orthorhombic Ge7O20V3 (Cmmm, No. 65)
functional: r2SCAN+U
lead of parallel spins over the best other order: -6 meV per magnetic atom

cubic InN2Na3 (Ia-3, No. 206)
functional: SCAN
density: 4.04 g/cm³

CaV2O5 (Pmmn)
functional: r2SCAN
net magnetic moment: 0.0 μB per atom

hexagonal HoPdSb (P63mc, No. 186)
functional: r2SCAN
volume: 22 Å³ per atom

Ca14Ac7P6NI28 (P3), gap: HSE06, wavelength: 589, thickness: 500
functional: r2SCAN with independent particles and HSE06's gap, at 589 nm
refractive index at 589 nm, if that lies below the direct gap: 2.22
birefringence at 589 nm, if that lies below the direct gap: 0.108

Ta5S2 (I4/mmm), (001) surface
functional: optB88-vdW
work function: 4.2 eV

Cu4SiTe4 (Pnma)
functional: r2SCAN
formation energy: 0.0 eV per atom

V2W10N13 (I4/mmm)
functional: r2SCAN
volume: 11 Å³ per atom